Simulation summary

We ran r2SCAN on an O atom (bonded to 4 In; 3.38 Å from the defect) at interstitial H (charge -1; as a hydroxyl; nearest metals Zn at 2.5 Å, Zn at 2.6 Å, In at 2.7 Å, In at 2.9 Å and Zn at 2.9 Å) in amorphous In-Ga-Zn-O (In:Ga:Zn = 2:1:3) (remark: such values missed their lab check; a learned potential made the glass; it may ionize in a larger cell; metals trap two of the electrons, and in HSE06 such forms are almost never as stable as charge +1; the sign means little, as η is near 1) and found that its electric quadrupole coupling constant C_Q of the O-17 nucleus is 1.00 MHz and its quadrupolar asymmetry parameter η_Q is 0.91.